Relaxed structures from a DFT study of a Ga vacancy near the interface of pseudomorphic Al0.25Ga0.75N on GaN(0001)

They can include metastable forms and reference structures, such as a clean host or a free molecule. Learned potentials proposed many of the starting structures, and made any amorphous part.

A periodic cell (Al40Ga279N320, charge +1), relaxed in HSE06:
639
Lattice="12.7344 11.0283 0 -12.7344 11.0283 0 0 0 25.7721" pbc="T T T"
N -0.003 1.839 0.72
N -4.779 4.594 0.712
N -1.593 4.594 0.714
N 1.582 4.598 0.718
N 4.783 4.598 0.718
N -6.368 7.352 0.667
N -3.185 7.354 0.711
N -0.002 7.354 0.669
N 3.182 7.356 0.719
N 6.367 7.354 0.669
N -11.143 10.106 0.714
N -7.961 10.106 0.714
N -4.774 10.108 0.712
N -1.595 10.109 0.712
N 1.592 10.109 0.712
N 4.772 10.109 0.712
N 7.96 10.109 0.712
N 11.139 10.108 0.713
N -9.552 12.857 0.679
N -6.367 12.867 0.72
N -3.184 12.866 0.668
N -0.001 12.869 0.711
N 3.182 12.867 0.667
N 6.366 12.869 0.711
N 9.549 12.866 0.668
N -4.776 15.622 0.714
N -1.59 15.622 0.712
N 1.589 15.623 0.711
N 4.776 15.623 0.711
N -3.185 18.382 0.711
N -0.002 18.38 0.667
N 3.182 18.383 0.711
Ga -3.189 3.67 1.341
Ga 3.182 3.671 1.339
Ga -4.782 6.435 1.338
Ga -1.59 6.437 1.341
Ga 1.583 6.444 1.347
Ga 4.782 6.444 1.347
Ga -6.366 9.181 1.341
Ga -0.002 9.188 1.34
Ga 6.367 9.188 1.34
Ga -11.146 11.943 1.35
Ga -7.958 11.943 1.35
Ga -4.766 11.947 1.343
Ga 11.131 11.947 1.343
Ga -1.596 11.951 1.339
Ga 1.596 11.952 1.338
Ga 4.769 11.952 1.338
Ga 7.961 11.951 1.339
Ga -3.181 14.698 1.341
Ga 3.182 14.699 1.337
Ga -4.779 17.466 1.341
Ga -1.588 17.464 1.338
Ga 1.586 17.463 1.337
Ga 4.779 17.463 1.337
Ga -0.004 20.21 1.341
Ga -0.009 3.674 1.36
Ga -9.552 9.187 1.354
Ga -3.184 9.19 1.352
Ga 3.182 9.196 1.355
Ga 9.549 9.19 1.352
Ga -6.361 14.703 1.36
Ga 0 14.705 1.351
Ga 6.364 14.705 1.351
N -3.185 3.674 3.294
N -0.002 3.676 3.305
N 3.182 3.674 3.292
N -4.778 6.434 3.293
N -1.591 6.434 3.294
N 1.589 6.435 3.297
N 4.776 6.435 3.297
N -9.552 9.19 3.303
N -6.368 9.188 3.294
N -3.185 9.19 3.302
N -0.001 9.188 3.294
N 3.182 9.191 3.303
N 6.366 9.188 3.294
N 9.549 9.19 3.302
N -11.143 11.948 3.299
N -7.961 11.948 3.299
N -4.774 11.948 3.296
N -1.595 11.948 3.293
N 1.592 11.949 3.293
N 4.772 11.949 3.293
N 7.959 11.948 3.293
N 11.139 11.948 3.296
N -6.368 14.704 3.305
N -3.185 14.702 3.295
N -0.001 14.705 3.301
N 3.182 14.702 3.292
N 6.366 14.705 3.301
N -4.779 17.463 3.294
N -1.591 17.463 3.293
N 1.589 17.463 3.293
N 4.776 17.463 3.293
N -0.001 20.216 3.294
Ga -0.003 1.836 3.937
Ga -4.777 4.596 3.933
Ga -1.596 4.596 3.935
Ga 1.591 4.596 3.936
Ga 4.774 4.596 3.936
Ga -6.369 7.351 3.936
Ga -3.186 7.351 3.933
Ga -0.003 7.354 3.938
Ga 3.182 7.353 3.936
Ga 6.368 7.354 3.938
Ga -11.145 10.107 3.936
Ga -7.959 10.107 3.936
Ga -4.777 10.109 3.934
Ga -1.592 10.11 3.933
Ga 1.589 10.111 3.934
Ga 4.775 10.111 3.934
Ga 7.957 10.11 3.933
Ga 11.142 10.109 3.934
Ga -9.552 12.866 3.939
Ga -6.366 12.865 3.937
Ga -3.183 12.866 3.937
Ga -0.001 12.866 3.932
Ga 3.182 12.867 3.935
Ga 6.365 12.866 3.932
Ga 9.548 12.866 3.937
Ga -4.774 15.625 3.935
Ga -1.593 15.624 3.933
Ga 1.592 15.624 3.932
Ga 4.773 15.624 3.932
Ga -3.184 18.38 3.933
Ga -0.001 18.379 3.936
Ga 3.182 18.378 3.933
N -0.001 1.838 5.89
N -4.776 4.595 5.887
N -1.593 4.596 5.889
N 1.591 4.595 5.889
N 4.774 4.595 5.889
N -6.368 7.352 5.889
N -3.185 7.352 5.888
N -0.001 7.352 5.89
N 3.182 7.352 5.889
N 6.366 7.352 5.89
N -11.144 10.109 5.889
N -7.96 10.109 5.889
N -4.777 10.109 5.888
N -1.593 10.11 5.888
N 1.59 10.11 5.888
N 4.775 10.11 5.888
N 7.957 10.11 5.888
N 11.142 10.109 5.888
N -9.552 12.867 5.891
N -6.368 12.866 5.89
N -3.185 12.866 5.89
N -0.001 12.866 5.887
N 3.182 12.867 5.888
N 6.366 12.866 5.887
N 9.549 12.866 5.89
N -4.776 15.624 5.889
N -1.593 15.624 5.887
N 1.591 15.624 5.887
N 4.774 15.624 5.887
N -3.185 18.38 5.888
N -0.001 18.38 5.889
N 3.182 18.38 5.887
Ga -3.186 3.677 6.525
Ga -0.002 3.676 6.526
Ga 3.182 3.677 6.527
Ga -4.776 6.433 6.525
Ga -1.594 6.433 6.526
Ga 1.591 6.433 6.526
Ga 4.774 6.433 6.526
Ga -9.552 9.189 6.526
Ga -6.368 9.19 6.526
Ga -3.184 9.19 6.525
Ga -0.001 9.191 6.525
Ga 3.182 9.191 6.525
Ga 6.366 9.191 6.525
Ga 9.549 9.19 6.525
Ga -11.144 11.947 6.527
Ga -7.96 11.947 6.527
Ga -4.776 11.947 6.526
Ga -1.592 11.947 6.525
Ga 1.59 11.948 6.524
Ga 4.774 11.948 6.524
Ga 7.957 11.947 6.525
Ga 11.141 11.947 6.526
Ga -6.368 14.705 6.526
Ga -3.184 14.705 6.525
Ga -0.001 14.705 6.524
Ga 3.182 14.705 6.524
Ga 6.366 14.705 6.524
Ga -4.776 17.462 6.526
Ga -1.593 17.461 6.525
Ga 1.591 17.461 6.524
Ga 4.774 17.461 6.524
Ga -0.002 20.218 6.526
N -3.185 3.677 8.48
N -0.001 3.676 8.483
N 3.182 3.677 8.481
N -4.776 6.433 8.479
N -1.593 6.433 8.48
N 1.591 6.433 8.481
N 4.774 6.433 8.481
N -9.552 9.19 8.483
N -6.368 9.191 8.48
N -3.185 9.19 8.482
N -0.001 9.191 8.48
N 3.182 9.19 8.482
N 6.366 9.191 8.48
N 9.549 9.19 8.482
N -11.144 11.947 8.481
N -7.96 11.947 8.481
N -4.777 11.947 8.48
N -1.592 11.947 8.479
N 1.59 11.948 8.479
N 4.774 11.948 8.479
N 7.957 11.947 8.479
N 11.142 11.947 8.48
N -6.368 14.705 8.483
N -3.185 14.705 8.48
N -0.001 14.705 8.481
N 3.182 14.705 8.479
N 6.366 14.705 8.481
N -4.776 17.462 8.48
N -1.593 17.461 8.479
N 1.591 17.461 8.479
N 4.774 17.461 8.479
N -0.001 20.219 8.48
Ga -0.002 1.837 9.117
Ga -4.776 4.596 9.116
Ga -1.595 4.596 9.116
Ga 1.591 4.596 9.117
Ga 4.773 4.596 9.117
Ga -6.369 7.352 9.114
Ga -3.185 7.351 9.116
Ga -0.002 7.353 9.114
Ga 3.182 7.352 9.117
Ga 6.366 7.353 9.114
Ga -11.145 10.11 9.117
Ga -7.959 10.11 9.117
Ga -4.777 10.11 9.116
Ga -1.592 10.11 9.116
Ga 1.589 10.111 9.116
Ga 4.775 10.111 9.116
Ga 7.957 10.11 9.116
Ga 11.142 10.11 9.116
Ga -9.552 12.866 9.115
Ga -6.368 12.865 9.117
Ga -3.184 12.866 9.113
Ga -0.001 12.865 9.116
Ga 3.182 12.867 9.113
Ga 6.366 12.865 9.116
Ga 9.549 12.866 9.113
Ga -4.775 15.624 9.116
Ga -1.594 15.624 9.116
Ga 1.592 15.624 9.116
Ga 4.773 15.624 9.116
Ga -3.184 18.379 9.116
Ga -0.001 18.38 9.114
Ga 3.182 18.378 9.116
N -0.001 1.835 11.074
N -4.775 4.597 11.073
N -1.596 4.597 11.073
N 1.593 4.597 11.075
N 4.772 4.597 11.075
N -3.185 7.35 11.073
N -6.369 7.352 11.068
N -0.001 7.353 11.068
N 3.182 7.35 11.074
N 6.366 7.353 11.068
N -11.146 10.111 11.074
N -7.958 10.111 11.074
N -4.779 10.11 11.073
N -1.591 10.111 11.073
N 1.588 10.111 11.072
N 4.777 10.111 11.072
N 7.955 10.111 11.073
N 11.143 10.11 11.073
N -9.552 12.867 11.07
N -6.368 12.864 11.074
N -3.184 12.866 11.067
N -0.001 12.864 11.073
N 3.182 12.867 11.067
N 6.366 12.864 11.072
N 9.549 12.866 11.067
N -4.774 15.625 11.073
N -1.595 15.625 11.073
N 1.593 15.625 11.072
N 4.772 15.625 11.072
N -3.184 18.378 11.073
N -0.001 18.38 11.068
N 3.182 18.377 11.073
Ga -3.186 3.674 11.709
Ga -0.002 3.677 11.698
Ga 3.182 3.674 11.71
Ga -4.779 6.434 11.709
Ga -1.592 6.435 11.709
Ga 1.588 6.435 11.709
Ga 4.777 6.435 11.709
Ga -9.552 9.189 11.697
Ga -6.368 9.187 11.709
Ga -3.184 9.19 11.698
Ga -0.001 9.189 11.709
Ga 3.182 9.192 11.697
Ga 6.366 9.189 11.709
Ga 9.549 9.19 11.698
Ga -11.142 11.948 11.71
Ga -7.962 11.948 11.71
Ga -4.773 11.948 11.708
Ga -1.594 11.949 11.709
Ga 1.593 11.949 11.709
Ga 4.772 11.949 11.709
Ga 7.959 11.949 11.709
Ga 11.138 11.948 11.708
Ga -6.367 14.705 11.698
Ga -3.184 14.702 11.709
Ga -0.001 14.705 11.698
Ga 3.182 14.702 11.709
Ga 6.366 14.705 11.698
Ga -4.778 17.463 11.709
Ga -1.591 17.463 11.709
Ga 1.589 17.462 11.71
Ga 4.776 17.462 11.71
Ga -0.002 20.216 11.709
N -0.002 3.677 13.648
N -9.552 9.189 13.646
N -3.184 9.19 13.647
N 3.182 9.193 13.646
N 9.549 9.19 13.647
N -6.368 14.705 13.648
N -0.001 14.705 13.647
N 6.366 14.705 13.647
N -3.186 3.641 13.67
N 3.182 3.642 13.675
N -4.807 6.451 13.671
N -1.564 6.451 13.67
N 1.56 6.451 13.672
N 4.805 6.451 13.672
N -6.367 9.155 13.671
N -0.001 9.157 13.67
N 6.366 9.157 13.67
N -11.114 11.964 13.673
N -7.99 11.964 13.673
N -4.745 11.964 13.67
N -1.622 11.965 13.671
N 1.621 11.966 13.671
N 4.744 11.966 13.671
N 7.987 11.965 13.671
N 11.109 11.964 13.67
N -3.184 14.67 13.67
N 3.182 14.67 13.671
N -4.806 17.48 13.67
N -1.563 17.479 13.671
N 1.561 17.479 13.671
N 4.804 17.479 13.671
N -0.002 20.183 13.671
Ga -0.004 1.839 14.279
Ga -4.779 4.595 14.285
Ga -1.595 4.596 14.282
Ga 1.588 4.595 14.282
Ga 4.777 4.595 14.282
Al -6.368 7.351 14.271
Ga -3.186 7.354 14.285
Al -0.003 7.354 14.269
Ga 3.182 7.357 14.28
Al 6.368 7.354 14.269
Ga -11.143 10.105 14.282
Ga -7.961 10.105 14.282
Ga -4.774 10.108 14.284
Ga -1.595 10.109 14.285
Ga 1.592 10.11 14.284
Ga 4.773 10.11 14.284
Ga 7.959 10.109 14.285
Ga 11.139 10.108 14.284
Al -9.552 12.865 14.27
Ga -6.365 12.867 14.279
Al -3.183 12.866 14.271
Ga -0.001 12.869 14.285
Al 3.182 12.867 14.272
Ga 6.365 12.869 14.285
Al 9.548 12.866 14.271
Ga -4.775 15.624 14.282
Ga -1.59 15.623 14.285
Ga 1.589 15.623 14.285
Ga 4.775 15.623 14.285
Ga -3.184 18.383 14.285
Al -0.001 18.38 14.271
Ga 3.182 18.381 14.285
N -0.006 1.872 16.237
N -4.808 4.578 16.243
N -1.566 4.579 16.241
N 1.56 4.579 16.247
N 4.805 4.579 16.247
N -6.368 7.351 16.168
N -3.185 7.387 16.244
N -0.004 7.355 16.166
N 3.182 7.392 16.238
N 6.369 7.355 16.166
N -11.114 10.088 16.241
N -7.99 10.088 16.241
N -4.746 10.091 16.243
N -1.624 10.093 16.243
N 1.62 10.094 16.243
N 4.744 10.094 16.243
N 7.988 10.093 16.243
N 11.11 10.091 16.243
N -9.552 12.866 16.173
N -6.364 12.9 16.238
N -3.183 12.866 16.168
N -0.001 12.902 16.243
N 3.182 12.867 16.168
N 6.365 12.902 16.243
N 9.548 12.866 16.168
N -4.803 15.607 16.241
N -1.561 15.606 16.243
N 1.561 15.607 16.243
N 4.804 15.607 16.243
N -3.184 18.415 16.244
N -0.001 18.38 16.168
N 3.182 18.415 16.244
Ga -3.188 3.668 16.842
Al -0.009 3.673 16.829
Ga 3.182 3.67 16.829
Ga -4.784 6.437 16.844
Ga -1.588 6.438 16.843
Ga 1.582 6.447 16.832
Ga 4.782 6.447 16.832
Al -9.552 9.188 16.839
Ga -6.366 9.18 16.843
Al -3.184 9.19 16.84
Ga -0.002 9.185 16.843
Al 3.182 9.196 16.838
Ga 6.366 9.185 16.843
Al 9.549 9.19 16.84
Ga -11.146 11.945 16.829
Ga -7.958 11.945 16.829
Ga -4.765 11.95 16.842
Ga 11.13 11.95 16.842
Ga -1.598 11.952 16.844
Ga 1.598 11.954 16.844
Ga 4.767 11.954 16.844
Ga 7.963 11.952 16.843
Al -6.361 14.702 16.829
Ga -3.181 14.696 16.842
Al 0 14.705 16.84
Ga 3.182 14.697 16.844
Al 6.365 14.705 16.84
Ga -4.782 17.466 16.843
Ga -1.586 17.465 16.844
Ga 1.584 17.465 16.844
Ga 4.781 17.465 16.844
Ga -0.003 20.208 16.843
N -0.008 3.671 18.724
N -9.552 9.193 18.736
N -3.183 9.189 18.735
N 3.182 9.194 18.734
N 9.548 9.189 18.735
N -6.361 14.699 18.724
N 0 14.705 18.734
N 6.364 14.705 18.734
N -3.188 3.638 18.802
N 3.182 3.642 18.821
N -4.809 6.452 18.803
N -1.559 6.451 18.804
N 1.56 6.46 18.792
N 4.805 6.46 18.792
N -6.367 9.152 18.803
N -0.001 9.155 18.803
N 6.365 9.155 18.803
N -11.12 11.964 18.789
N -7.984 11.964 18.789
N -4.741 11.965 18.804
N -1.623 11.966 18.803
N 1.624 11.968 18.803
N 4.741 11.968 18.803
N 7.988 11.966 18.803
N 11.106 11.965 18.804
N -3.182 14.666 18.802
N 3.182 14.668 18.803
N -4.81 17.479 18.804
N -1.561 17.48 18.803
N 1.559 17.481 18.803
N 4.806 17.481 18.803
N -0.003 20.181 18.803
Al -9.552 12.857 19.34
Ga -0.007 1.843 19.398
Ga -4.787 4.592 19.404
Ga -1.593 4.59 19.401
Ga 1.578 4.595 19.355
Ga 4.787 4.595 19.355
Al -6.368 7.351 19.404
Ga -3.186 7.36 19.405
Al -0.003 7.356 19.4
Ga 3.182 7.366 19.395
Al 6.368 7.356 19.4
Ga -11.14 10.103 19.401
Ga -7.964 10.103 19.401
Ga -4.768 10.103 19.404
Ga -1.6 10.107 19.404
Ga 1.596 10.11 19.404
Ga 4.769 10.11 19.404
Ga 7.964 10.107 19.404
Ga 11.132 10.103 19.404
Ga -6.362 12.871 19.398
Al -3.181 12.866 19.403
Ga 0 12.876 19.405
Al 3.182 12.869 19.405
Ga 6.364 12.876 19.405
Al 9.545 12.866 19.403
Ga -4.776 15.619 19.401
Ga -1.583 15.62 19.404
Ga 1.585 15.62 19.406
Ga 4.78 15.62 19.406
Ga -3.184 18.388 19.405
Al -0.001 18.379 19.404
Ga 3.182 18.388 19.406
N -9.552 12.628 21.222
N 1.33 4.705 21.287
N 5.035 4.705 21.287
N -6.368 7.35 21.295
N -0.009 7.364 21.295
N 6.374 7.364 21.295
N -3.18 12.866 21.296
N 3.182 12.868 21.296
N 9.545 12.866 21.296
N -0.001 18.378 21.295
N -0.012 1.869 21.366
N -4.817 4.578 21.364
N -1.583 4.577 21.364
N -3.186 7.389 21.366
N 3.182 7.402 21.364
N -11.118 10.084 21.365
N -7.986 10.084 21.365
N -4.742 10.087 21.365
N -1.627 10.094 21.364
N 1.621 10.095 21.365
N 4.743 10.095 21.365
N 7.992 10.094 21.364
N 11.106 10.087 21.365
N -6.357 12.898 21.366
N 0 12.906 21.365
N 6.365 12.906 21.365
N -4.786 15.605 21.364
N -1.553 15.606 21.364
N 1.561 15.606 21.365
N 4.804 15.606 21.365
N -3.184 18.417 21.366
N 3.182 18.42 21.366
Al -0.071 3.642 21.996
Ga -3.208 3.664 21.971
Ga -4.785 6.436 21.97
Ga -1.592 6.44 21.971
Ga 1.585 6.499 21.991
Ga 4.779 6.499 21.991
Al -9.552 9.188 21.971
Ga -6.359 9.171 21.97
Al -3.182 9.188 21.971
Ga -0.005 9.197 21.971
Al 3.182 9.209 21.972
Ga 6.37 9.197 21.971
Al 9.547 9.188 21.971
Ga -11.188 11.93 21.996
Ga -7.916 11.93 21.996
Ga -4.751 11.94 21.972
Ga 11.115 11.94 21.972
Ga -1.595 11.953 21.97
Ga 1.599 11.958 21.97
Ga 4.766 11.958 21.97
Ga 7.96 11.953 21.97
Al -6.298 14.671 21.996
Ga -3.162 14.693 21.971
Al 0.005 14.706 21.971
Ga 3.182 14.698 21.97
Al 6.36 14.706 21.971
Ga -4.778 17.468 21.971
Ga -1.584 17.464 21.97
Ga 1.584 17.465 21.969
Ga 4.781 17.465 21.969
Ga -0.011 20.199 21.97
N -3.19 3.635 23.927
N -0.011 3.669 23.872
N -4.81 6.452 23.926
N -1.558 6.453 23.927
N 1.556 6.465 23.932
N 4.809 6.465 23.932
N -6.365 9.148 23.927
N -9.552 9.191 23.865
N -3.183 9.19 23.864
N -0.002 9.155 23.927
N 3.182 9.191 23.865
N 6.366 9.155 23.927
N 9.548 9.19 23.864
N -11.118 11.961 23.935
N -7.986 11.961 23.935
N -4.741 11.966 23.928
N -1.626 11.968 23.927
N 1.625 11.968 23.927
N 4.739 11.968 23.927
N 7.991 11.968 23.927
N 11.105 11.966 23.928
N -6.358 14.698 23.872
N -3.18 14.663 23.927
N 0.001 14.705 23.864
N 3.182 14.666 23.927
N 6.364 14.705 23.864
N -4.812 17.481 23.927
N -1.56 17.48 23.926
N 1.556 17.482 23.926
N 4.809 17.482 23.926
N -0.005 20.176 23.927
N 3.182 3.641 24.168
Ga -0.01 1.837 24.549
Ga -4.787 4.593 24.533
Ga -1.606 4.597 24.538
Ga 1.537 4.622 24.541
Ga 4.828 4.622 24.541
Al -6.368 7.348 24.541
Ga -3.188 7.358 24.532
Al -0.011 7.364 24.546
Ga 3.182 7.369 24.548
Al 6.376 7.364 24.546
Ga -11.144 10.09 24.538
Ga -7.96 10.09 24.538
Ga -4.769 10.104 24.534
Ga -1.599 10.11 24.533
Ga 1.594 10.112 24.533
Ga 4.77 10.112 24.533
Ga 7.963 10.11 24.533
Ga 11.134 10.104 24.534
Ga -6.359 12.865 24.549
Al -3.181 12.865 24.543
Ga 0 12.873 24.532
Al 3.182 12.868 24.54
Ga 6.364 12.873 24.532
Al 9.545 12.866 24.543
Ga -4.764 15.625 24.538
Ga -1.583 15.621 24.533
Ga 1.588 15.621 24.531
Ga 4.777 15.621 24.531
Ga -3.182 18.386 24.532
Al -0.002 18.376 24.541
Ga 3.182 18.381 24.531
Al -9.552 12.803 24.563
